orthorhombic scandium tungsten boride ScWB3 (Cmcm) / r2SCAN / ρ: 8.74 g/cm3 / ΔE vs. competing phases: 39 meV/atom / cohesive energy (E_coh): 6.84 eV/atom / D(E_F): 0.16 per eV per atom